Computed values

1. Hf5C4N (space group I4/m): r²SCAN+SOC (remark: doubtful: it includes the strain energy of another functional's geometry) E_form -1.35 eV per atom
2. SnSi3C2Ge2 (space group Pm), Bi substituting for Sn (site 1 of 2), 1 in 4: PET-OMAD-S (machine-learned potential) energy of substitution 1.59 eV
3. trigonal Mo3SnS5Se3 (space group No. 156), neutral antisite Sn on the S sublattice (site 1 of 5), calculated in a cell of 36 atoms: r²SCAN+rVV10 (remark: doubtful: the moment doesn't fit the electron count, so bands are partly filled on this k-mesh) theoretical HOMO-LUMO gap 0.000 eV
4. sillimanite (Al2SiO5) (space group No. 62), Li on the Al site (4-fold site), 1/8 substitution: GGA-PBEsol net μ_spin per cell 2 Bohr magnetons, largest local spin magnetic moment μ_spin 0.481 Bohr magnetons
5. rhombohedral HfV2MoO6 (space group No. 146), Ta on the vanadium site (site 1 of 2), 1/8 substitution: GGA-PBEsol (remark: doubtful: two programs disagree under PBEsol) energy of substitution 1.22 eV
6. Ti3Ga2N (space group P4132), neutral N vacancy, 24-atom cell: r²SCAN mean outward NN displacement Δr around the defect 0.048 Å, greatest distance moved by any host atom 0.052 Å
7. triclinic Cu4Zn2Si2TeSe7 (space group No. 1): PET-OMAD-S (machine-learned potential) average volume per atom 21.4 Å³/atom
8. trigonal Ga5AlAsSb5 (space group No. 156), Cd on the Ga site (site 2 of 5), 1/15 substitution: r²SCAN energy of substitution 0.71 eV